Simulation summary

Calculations on dissociative electron capture by gaseous CF3CHFCF3 to give CF3CHCF3 + F⁻ (parent molecule: 1,1,1,2,3,3,3-heptafluoropropane) with B2GP-PLYP-D3(BJ)//ωB97X-D3(BJ) (remark: not checked against measurements) yield a thermochemical threshold energy at 0 K of 1.19 eV. With B2GP-PLYP-D3(BJ)//ωB97X-D3(BJ), we obtain for the gas-phase electron-impact dissociative ionization e + ReF2 → ReF⁺ + F + 2e (remark: not checked against measurements) a thermochemical threshold energy at 0 K of 13.57 eV. Calculations on dissociative ionization of gaseous Ni(CO)(PF3) to Ni(CO)⁺ + PF3 + 2e⁻ by electron impact with B2GP-PLYP-D3(BJ)//ωB97X-D3(BJ) (remark: not checked against measurements) yield a thermochemical threshold energy at 0 K of 10.43 eV. Calculations on the gas-phase dissociative electron attachment e⁻ + AsH2(OMe) → AsH2⁻ + OCH3 with PBE0-D3(BJ)//ωB97X-D3(BJ) (remark: not checked against measurements) yield a thermochemical threshold energy at 0 K of 1.49 eV. Calculations on the gas-phase dissociative electron attachment e⁻ + CrO2H(OiPr) → CrO2H + OiPr⁻ with ωB97M-V//ωB97X-D3(BJ) (remark: not checked against measurements; the double hybrid and the other functionals disagree) yield a thermochemical threshold energy at 0 K of 1.79 eV. With PBE0-D3(BJ)//ωB97X-D3(BJ), we obtain for the gas-phase dissociative ionization e⁻ + Mo(NCMe) → Mo + MeCN⁺ + 2 e⁻ (NCMe: acetonitrile) (remark: not checked against measurements) a thermochemical threshold energy at 0 K of 12.51 eV. With ωB97M-V//ωB97X-D3(BJ), we obtain for the gas-phase dissociative electron attachment e⁻ + Ti(CH2SiMe3)Cl3 → Ti(CH2SiMe3)Cl2⁻ + Cl (remark: not checked against measurements) a thermochemical threshold energy at 0 K of 2.28 eV. Calculations on I atom elimination from CCl2I2 upon gas-phase electron capture to leave the CCl2I⁻ anion with r²SCAN-D4//ωB97X-D3(BJ) (remark: not checked against measurements) yield a thermochemical threshold energy at 0 K of -0.73 eV. With PBE0-D3(BJ)//ωB97X-D3(BJ), we obtain for the gas-phase dissociative ionization e⁻ + B(tBu)Cl2 → BCl2 + tBu⁺ + 2 e⁻ (remark: not checked against measurements) a thermochemical threshold energy at 0 K of 10.64 eV. Calculations on the electron-induced fragmentation of gas-phase MoS into S⁺, a neutral molybdenum atom and 2 outgoing electrons with CCSD(T)//ωB97X-D3(BJ) (remark: not checked against measurements) yield a thermochemical threshold energy at 0 K of 13.98 eV. With ωB97M-V//ωB97X-D3(BJ), we obtain for the gas-phase ion-pair dissociation e⁻ + SnHCl3 → SnCl3⁺ + H⁻ + e⁻ (remark: not checked against measurements) a thermochemical threshold energy at 0 K of 10.85 eV. With r²SCAN-D4//ωB97X-D3(BJ), we obtain for the gas-phase dissociative electron attachment e⁻ + Ru(allyl)Cl(CO)2 → Ru(allyl)Cl(CO)⁻ + CO (remark: not checked against measurements) a thermochemical threshold energy at 0 K of -0.26 eV.